First-principles data

crystal; space group; system; method; remark; result
Pt5GeSi3; Amm2; -; DFT (PBEsol); without LO-TO splitting; highest zone-center phonon 412 cm-1
K4IClBr2; #82; -; DFT (r2SCAN); -; "lowest optical phonon at the zone centre (negative if imaginary) 31.53 cm⁻¹; mean electronic relative permittivity 2.023; long-wavelength refractive index (mean over directions) 1.422; birefringence (extraordinary less ordinary index) -0.002"
In2Al2N3As; #160; -; MS0; -; density of states within about 0.2 eV of the Fermi level 0.159 states/eV per atom
Re2CoSn3; #65; -; PBEsol+DMFT; -; "largest lasting moment of a d shell in the paramagnet 0.400 μB; largest instantaneous moment of a d shell 1.423 μB; mass enhancement of the quasiparticles 1.308"
Co4P4Se3S; #146; -; DFT (PBEsol); -; volume 13.7 Å³/atom
Ba2MgInAu4Zn4; #12; -; r2SCAN+rVV10; -; density of states within about 0.4 eV of the Fermi level 0.406 states/eV per atom
La2AuAg3; #25; external pressure of 3 GPa; DFT (r2SCAN); -; "longest distance from La to its first shell of neighbours 3.578 Å; change in volume -4.642 %"
Fe2CoGe; #123; biaxially strained by +0.5% in the (100) plane; r2SCAN+rVV10; -; volume 12.1 Å³/atom
SrNiTeO6; P312; +2.4% biaxial strain in the (0001) plane; DFT (PBEsol); doubtful; "mean electronic relative permittivity 5.715; long-wavelength refractive index (mean over directions) 2.390"
BaSrAg2P2; #164; -; hybrid DFT (HSE06); -; calculated smallest direct gap 1.027 eV
ordered Si0.5Ge0.5; #4; -; PET-MAD-S 1.6 (machine-learned potential); -; volume 19.5 Å³/atom
Mg4RhAu; P4/mmm; -; WC; -; volume 17.7 Å³/atom
CsNaCd2As2; #164; -; DFT (r2SCAN); -; formation energy -0.50 eV/atom
YScAg; I4mm; -; SevenNet-l3i5 (machine-learned potential); -; "shear modulus (Hill average) 18.00 GPa; Young's modulus (Hill average) 47.44 GPa; elastic constant C11 63.00 GPa; elastic constant C12 26.90 GPa; elastic constant C13 37.15 GPa; elastic constant C33 64.73 GPa"
Ag2CO3; P21/m; -1.5% biaxial strain in the (010) plane; DFT (r2SCAN); -; "energy relative to the unstrained cell 1.637 meV/atom; mean in-plane stress, positive in tension -1.410 GPa"
CsPbBiBr6; #149; -; TASK; -; electron effective mass 1.24 m_e
SiSn; P63mc; -1% biaxial strain in the (0001) plane; MACE-MPA-0 (machine-learned potential); without LO-TO splitting; highest zone-center phonon 311 cm-1
RbLiTeCl6; #149; -; PBEsol+D3; doubtful: it relaxed to a cell whose proportions differ from the given one's by over 8%; calculated smallest direct gap 2.624 eV
CaMgZnAl; #216; external pressure of 4.5 GPa; DFT (LDA); -; lowest optical phonon at the zone centre (negative if imaginary) 134.1 cm⁻¹
Ba2N2H; #15; -; DFT (r2SCAN); without LO-TO splitting; highest zone-center phonon 1309 cm-1
Ti2CuAg3; #187; -; DFT (PBEsol); -; lowest optical phonon at the zone centre (negative if imaginary) 33.76 cm⁻¹
Be2Zn5S5Te2; #160; -; PET-OMat-S (machine-learned potential); -; bulk modulus 61 GPa
RhNiCuSn; #216; with the lattice vectors of RhNiCuGa; hybrid DFT (HSE06); -; calculated band gap 0.00 eV
ordered VGe0.25Sn0.75; #215; -; DFT (r2SCAN); not the ground state; "density 4.516 g/cm³; mean distance to the nearest neighbour 2.551 Å; lattice constant a 6.150 Å; mean distance from the V site to its 4 nearest neighbours 2.669 Å"